Computed values

α-cristobalite SiO₂(101) with a single-silanol density of 4.9 nm⁻², band of the O-H stretch of hydrogen-bonded OH bonded to Si (2 modes per cell) at the reacting site before the step Hf-O-H* + AlMe3 → Hf-O-AlMe2* + CH4 (earlier: HfCl4 binds at O-H and loses Cl as HCl, then H2O replaces the grafted group's Cl with OH, releasing HCl (three times)), supercell cross-section 1.6 nm² / rev-vdW-DF2 / mean length of the stretching bonds: 0.995 Å